amorphous oxide of In and Zn in the atomic ratio 2:1, O atom (neighbours In at 2.10 Å (which has 5 O), In at 2.15 Å (3 O), In at 2.20 Å (6 O); 3.15 Å from the defect) at an O vacancy (charge 0; the missing O was bonded to 3 In; nearest metals In at 1.6 Å, In at 2.0 Å, In at 2.4 Å, Zn at 3.1 Å and In at 3.5 Å) by HSE06 on r²SCAN geometries (remark: such values missed their lab check; a learned potential made the glass) -> quadrupole coupling C_Q of ¹⁷O 5.70 MHz, field-gradient asymmetry η 0.56
amorphous oxide of In and Ga in the atomic ratio 1:2, O atom (bonded to 1 In and 2 Ga; 3.87 Å from the defect) at interstitial H (charge -1; as a hydroxyl; nearest metals Ga at 2.5 Å, Ga at 2.6 Å, In at 2.8 Å, In at 3.0 Å and In at 3.1 Å) by HSE06 on r²SCAN geometries (remark: such values missed their lab check; a learned potential made the glass; metals trap two of the electrons, and in HSE06 such forms are almost never as stable as charge +1; includes a lasting rearrangement of the glass) -> quadrupole coupling C_Q of ¹⁷O 6.53 MHz